Simulation summary

At the PBEsol level, Ga3AlAs2Bi2 (space group P3m1, No. 156) (remark: doubtful: two programs disagree under PBEsol; metallic, and in good metals electrons carry most of the heat; the lattice part leaves out scattering by electrons, so may be too high) shows a directionally averaged lattice thermal conductivity κL at 300 K of 4.857 W/(m·K), a κ_lat ⊥ c at 300 K of 5.968 W/(m·K), a c-axis lattice thermal conductivity at 300 K of 2.633 W/(m·K) and a mean phonon thermal conductivity κph at 300 K, excluding phonon-isotope scattering of 4.875 W/(m·K).